Calculated properties

1. Hf2PtS2Te4 (Cm): rev-vdW-DF2 enthalpy of formation -0.82 eV atom⁻¹
2. Sn2GeSi3C2 (Pm): GGA-PBEsol average DOS within approximately ±0.4 eV of the Fermi level 0.242 states/eV per atom